{"formula": "OH-terminated α-cristobalite SiO2(101) bearing 4.9 single Si–OH groups per square nanometer", "case": "Cl atom (bonded to B; accepting an H bond from O; one of 2 alike) of intact adsorbed BCl3, 0.61 nm⁻² coverage", "xc": "PBEsol ΔSCF on r2SCAN+rVV10 geometries", "remark": "not checked against measurements", "core-level Cl 2p3/2 binding-energy shift (relative to Cl bonded to B in gaseous BCl3) [eV]": -1.84}
{"formula": "amorphous Al2O3 surface with OH at an areal density of 7.2 nm⁻²", "case": "Cl atom (bonded to Al; accepting an H bond from O; one of 3 alike) of intact adsorbed AlCl3, 0.90 nm⁻² coverage", "xc": "HSE06 ΔSCF on r2SCAN+rVV10 geometries", "remark": "not checked against measurements; one small patch, and a learned potential made the glass; the surface is metastable, as it has a lower form; a bond of the surface opens", "core-level Cl 2p3/2 binding-energy shift (relative to Cl bonded to Al in gaseous AlCl3) [eV]": -2.20}
{"formula": "Ru(0001)-(2×2) with 0.25 ML of O in hcp sites", "case": "Cl atom (bonded to Al, and to Ru of the surface) of intact adsorbed AlMe2Cl, 0.99 nm⁻² coverage", "xc": "PBEsol ΔSCF on r2SCAN+rVV10 geometries", "remark": "not checked against measurements", "core-level Cl 2p3/2 binding-energy shift (relative to Cl bonded to Al in gaseous AlMe2Cl, after adding the adsorbate-free surface's work function) [eV]": -1.62}
{"formula": "H/Si(100)-(2×1) (1 ML, one H per dimer atom)", "case": "Cl atom (in C3H7Cl2Si; bonded to Si; one of 2 alike) of the adsorbed product of the step Si-H* + Si(nPr)Cl3 → Si-Si(nPr)Cl2* + HCl, 0.85 nm⁻² coverage", "xc": "r2SCAN ΔSCF on r2SCAN+rVV10 geometries", "remark": "not checked against measurements; the product may have lower forms", "core-level Cl 2p3/2 binding-energy shift (relative to Cl bonded to Si in gaseous Si(nPr)Cl3) [eV]": -1.92, "initial-state part of the Cl 2p3/2 shift (relative to Cl bonded to Si in gaseous Si(nPr)Cl3) [eV]": -0.26, "final-state (screening) part of the Cl 2p3/2 shift (relative to Cl bonded to Si in gaseous Si(nPr)Cl3) [eV]": -1.66}
{"formula": "bare amorphous InGaZnO4", "case": "Cl atom (bonded to 2 Zn of the surface) of reacted SiMe3Cl (split into C3H9Si (on O) and Cl (on Zn)), coverage 0.86 per nm²", "xc": "r2SCAN ΔSCF on r2SCAN+rVV10 geometries", "remark": "not checked against measurements; one small patch, and a learned potential made the glass; other products may be lower", "core-level Cl 2p3/2 binding-energy shift (relative to Cl bonded to Si in gaseous SiMe3Cl) [eV]": -0.65, "initial-state part of the Cl 2p3/2 shift (relative to Cl bonded to Si in gaseous SiMe3Cl) [eV]": 0.91, "final-state (screening) part of the Cl 2p3/2 shift (relative to Cl bonded to Si in gaseous SiMe3Cl) [eV]": -1.56}
{"formula": "Mo(110) slab with a p(2×1) array of O adatoms in threefold-coordinated hollows (½ monolayer)", "case": "Cl atom (in Cl2Ti; bonded to Ti, and to Mo of the surface) of reacted TiCl4 (split into Cl2Ti (on Mo and O) and 2 × Cl (on Mo)), 0.89 nm⁻² coverage", "xc": "RPBE ΔSCF on r2SCAN+rVV10 geometries", "remark": "not checked against measurements; other products may be lower", "core-level Cl 2p3/2 binding-energy shift (relative to Cl bonded to Ti in gaseous TiCl4, after adding the adsorbate-free surface's work function) [eV]": -2.00}
{"formula": "clean (111) surface of copper", "case": "Cl atom (in Cl3Si; bonded to Si; one of 2 alike) of reacted SiCl4 (split into Cl3Si (on Cu) and Cl (on Cu)), 1.14 nm⁻² coverage", "xc": "r2SCAN ΔSCF on r2SCAN+rVV10 geometries", "remark": "not checked against measurements; other products may be lower", "core-level Cl 2p3/2 binding-energy shift (relative to Cl bonded to Si in gaseous SiCl4, after adding the adsorbate-free surface's work function) [eV]": -2.86, "initial-state part of the Cl 2p3/2 shift (relative to Cl bonded to Si in gaseous SiCl4, after adding the adsorbate-free surface's work function) [eV]": -0.53, "final-state (screening) part of the Cl 2p3/2 shift (relative to Cl bonded to Si in gaseous SiCl4, after adding the adsorbate-free surface's work function) [eV]": -2.33}
{"formula": "HfO2(-111) (monoclinic, clean surface)", "case": "Cl atom (bonded to Hf of the surface) of the adsorbed product of the step SiMe3Cl → SiMe3* + Cl*, 0.76 nm⁻² coverage", "xc": "PBEsol ΔSCF on r2SCAN+rVV10 geometries", "remark": "not checked against measurements; the product may have lower forms", "core-level Cl 2p3/2 binding-energy shift (relative to Cl bonded to Si in gaseous SiMe3Cl) [eV]": -2.50}
{"formula": "bare W(110)", "case": "Cl atom (bonded to Mo, and to 2 W of the surface) of intact adsorbed MoO2Cl2, coverage 0.88 per nm²", "xc": "PBEsol ΔSCF on r2SCAN+rVV10 geometries", "remark": "not checked against measurements; partly dissociated, with a bond stretched by over 18%; at best metastable, as a reacted form is lower", "core-level Cl 2p3/2 binding-energy shift (relative to Cl bonded to Mo in gaseous MoO2Cl2, after adding the adsorbate-free surface's work function) [eV]": -2.52}
{"formula": "β-Si3N4(0001) slab terminated by 6.0 NH2 and 6.0 NH per square nanometer of surface", "case": "Cl atom (bonded to Sn; accepting 2 H bonds from N; one of 4 alike) of intact adsorbed SnCl4, 0.67 nm⁻² coverage", "xc": "r2SCAN ΔSCF on r2SCAN+rVV10 geometries", "remark": "not checked against measurements", "core-level Cl 2p3/2 binding-energy shift (relative to Cl bonded to Sn in gaseous SnCl4) [eV]": -3.53, "initial-state part of the Cl 2p3/2 shift (relative to Cl bonded to Sn in gaseous SnCl4) [eV]": -2.45, "final-state (screening) part of the Cl 2p3/2 shift (relative to Cl bonded to Sn in gaseous SnCl4) [eV]": -1.08}
{"formula": "clean (111) surface of iridium", "case": "Cl atom (in Cl2In; bonded to In, and to Ir of the surface) of reacted InCl3 (split into Cl2In (on Ir) and Cl (on Ir)), 0.98 nm⁻² coverage", "xc": "PBEsol ΔSCF on r2SCAN+rVV10 geometries", "remark": "not checked against measurements; other products may be lower", "core-level Cl 2p3/2 binding-energy shift (relative to Cl bonded to In in gaseous InCl3, after adding the adsorbate-free surface's work function) [eV]": -2.52}
{"formula": "bare RuAl(110) surface", "case": "Cl atom (bonded to Al and 2 Ru of the surface; one of 2 alike) of reacted Cl2 (split into 2 × Cl (on Al and Ru)), 1.00 nm⁻² coverage", "xc": "PBEsol ΔSCF on r2SCAN+rVV10 geometries", "remark": "not checked against measurements; other products may be lower", "core-level Cl 2p3/2 binding-energy shift (relative to Cl bonded to Cl in gaseous Cl2, after adding the adsorbate-free surface's work function) [eV]": -4.08}
{"formula": "ZrO2(-111) (monoclinic, clean surface)", "case": "Cl atom (bonded to Mo, and to Zr of the surface; one of 2 alike) of intact adsorbed MoO2Cl2, 0.75 nm⁻² coverage", "xc": "r2SCAN ΔSCF on r2SCAN+rVV10 geometries", "remark": "not checked against measurements; at best metastable, as a reacted form is lower", "core-level Cl 2p3/2 binding-energy shift (relative to Cl bonded to Mo in gaseous MoO2Cl2) [eV]": -2.95, "initial-state part of the Cl 2p3/2 shift (relative to Cl bonded to Mo in gaseous MoO2Cl2) [eV]": -1.57, "final-state (screening) part of the Cl 2p3/2 shift (relative to Cl bonded to Mo in gaseous MoO2Cl2) [eV]": -1.38}
{"formula": "TiN(111) with a complete NH monolayer at the would-be N positions", "case": "Cl atom (in Cl3Ti; bonded to Ti; accepting an H bond from N; Cl-Ti 2.31 Å; one of 2 alike) of the adsorbed product of the step N-H* + TiCl4 → N-TiCl3* + HCl, 1.08 nm⁻² coverage", "xc": "r2SCAN ΔSCF on r2SCAN+rVV10 geometries", "remark": "not checked against measurements; an idealized termination; the product may have lower forms", "core-level Cl 2p3/2 binding-energy shift (relative to Cl bonded to Ti in gaseous TiCl4, after adding the adsorbate-free surface's work function) [eV]": -5.67, "initial-state part of the Cl 2p3/2 shift (relative to Cl bonded to Ti in gaseous TiCl4, after adding the adsorbate-free surface's work function) [eV]": -3.72, "final-state (screening) part of the Cl 2p3/2 shift (relative to Cl bonded to Ti in gaseous TiCl4, after adding the adsorbate-free surface's work function) [eV]": -1.95}
{"formula": "bare C54-TiSi2(001)", "case": "Cl atom (in AlCl3; bonded to Al, and to Ti of the surface; one of 3 alike) of reacted AlCl3 (inserted into a surface bond), coverage 0.64 per nm²", "xc": "PBEsol ΔSCF on r2SCAN+rVV10 geometries", "remark": "not checked against measurements; the thin slab distorts; the surface is metastable, as it has a lower form; other products may be lower", "core-level Cl 2p3/2 binding-energy shift (relative to Cl bonded to Al in gaseous AlCl3, after adding the adsorbate-free surface's work function) [eV]": -3.24}
{"formula": "clean NiSi(010) (Pnma setting, b the shortest axis)", "case": "Cl atom (bonded to Si of the surface; one of 2 alike) of reacted Cl2 (split into 2 × Cl (on Si)), 0.89 nm⁻² coverage", "xc": "r2SCAN ΔSCF on r2SCAN+rVV10 geometries", "remark": "not checked against measurements; the thin slab distorts; the surface is metastable, as it has a lower form; other products may be lower", "core-level Cl 2p3/2 binding-energy shift (relative to Cl bonded to Cl in gaseous Cl2, after adding the adsorbate-free surface's work function) [eV]": -4.59, "initial-state part of the Cl 2p3/2 shift (relative to Cl bonded to Cl in gaseous Cl2, after adding the adsorbate-free surface's work function) [eV]": -1.50, "final-state (screening) part of the Cl 2p3/2 shift (relative to Cl bonded to Cl in gaseous Cl2, after adding the adsorbate-free surface's work function) [eV]": -3.09}
{"formula": "clean (111) surface of aluminum", "case": "Cl atom (in Cl3Si; bonded to Si, and to Al of the surface) of reacted SiCl4 (split into Cl3Si (on Al) and Cl (on Al)), 0.91 nm⁻² coverage", "xc": "RPBE ΔSCF on r2SCAN+rVV10 geometries", "remark": "not checked against measurements; other products may be lower", "core-level Cl 2p3/2 binding-energy shift (relative to Cl bonded to Si in gaseous SiCl4, after adding the adsorbate-free surface's work function) [eV]": -3.27}
{"formula": "bare NiAl(110)", "case": "Cl atom (bonded to Ti, and to Al of the surface; one of 4 alike) of intact adsorbed TiCl4, coverage 1.08 per nm²", "xc": "PBEsol ΔSCF on r2SCAN+rVV10 geometries", "remark": "not checked against measurements", "core-level Cl 2p3/2 binding-energy shift (relative to Cl bonded to Ti in gaseous TiCl4, after adding the adsorbate-free surface's work function) [eV]": -2.43}